- Ca2Rh3Ir2B4 in Fmmm: DFT (r2SCAN) ε″ (interband, 0.5 eV) 16, ε″ (interband, 0.75 eV) 21, ε″ (interband, 1 eV) 16, ε″ (interband, 1.25 eV) 22, ε″ (interband, 1.5 eV) 25, ε″ (interband, 2 eV) 15